DFT results

He_{i}^{×} in Ag2AlAsS4 in P1 (32-site supercell, all Δμ = 0 relative to the elemental phases) was studied in MACE-MPA-0 (machine-learned potential), where its defect formation energy equals -0.01 eV.
an Au8Zn2Sn(100) slab in C2/m (21.2 Å thick film) was studied in r²SCAN, where its electronic DOS in a window of about ±0.2 eV centered on the Fermi energy equals 0.266 states/eV per atom.
Within MACE-MPA-0 (machine-learned potential), Ba3Au3Ag2 in Cmcm is found to have a bulk modulus B0 of 27 GPa.
Within LDA, Cs2HfBr5I in I4mm (remark: doubtful) is found to have a me* of 1.39 m_e.
AgCu15Al4 in P4/mmm was studied in HSE06, where its heat of formation equals -0.13 eV per atom.
Within r²SCAN, a FeNi4Al(100) slab in C2/m (15.2 Å thick film) (remark: doubtful: it includes the strain energy of another functional's geometry) is found to have a surface energy γ of 2.42 J/m².
Mg5VO6 in C2/m was studied in HSEsol, where its largest single-site spin moment (m_max) equals 2.623 μB.
Within LDA, Cu_{S}^{×} in Cu2ZrSSeTe in P-1 (calculated in a cell of 24 atoms) (remark: doubtful) is found to have a total spin moment ms of the cell of 0.002 μB and a largest single-site spin moment (m_max) of 0.000 μB.
Within HSE06+D3, Ti substituting for Sn in HfSnPtS6 in P3m1 (1 in 4) is found to have a lattice parameter along the a axis of 3.577 Å, a lattice parameter c of 17.33 Å, a mean dopant–neighbour distance over the 6 closest atoms of 2.457 Å and a ΔV_atom/V_atom of -1.049 %.
Within rVV10, 2H-NbSe2 in P63/mmc is found to have a lattice parameter along the a axis of 3.508 Å and a lattice parameter c of 12.97 Å. In the lab, NbSe2 (P63/mmc) shows a = 3.44 Å (2H (C27)).
a Hf4GaGeC2(11-20) slab in P-6m2 (8.2 Å thick film) was studied in BEEF-vdW (remark: doubtful: it includes the strain energy of another functional's geometry), where its surface energy γ equals 2.33 J/m².
a Ba2MgSO6(110) slab in Fm-3m (8.2 Å thick film) was studied in r²SCAN, where its VBM depth below vacuum equals 5.17 eV.
Within HSE06, AgCu4Al3 in P3m1 is found to have an electronic DOS in a window of about ±0.4 eV centered on the Fermi energy of 0.239 states/eV per atom.
The (101) surface of AcZnAsO in P4/nmm (11.3 Å film) was studied in GGA-PBEsol, where its surface energy γ equals 0.83 J/m².
Sn_{Sb} in NaHgPbSb in F-43m (1 of 8 replaced) was studied in PET-OMAD-S (machine-learned potential), where its substitution energy equals 0.22 eV.
Within r²SCAN, Ge_{Ag}^{×} in CaAg2GeF8 in Cmmm (calculated in a cell of 24 atoms) is found to have an average nearest-neighbor outward relaxation at the defect site of -0.227 Å and a maximum host-atom displacement of 0.597 Å.